{"formula": "Hf3Pt", "sg": "#223", "xc": "DFT-r2SCAN", "heat of formation [eV atom⁻¹]": -0.6}
{"formula": "Bi2O5", "sg": "C2/c", "xc": "r2SCAN+rVV10", "heat of formation [eV atom⁻¹]": -0.8}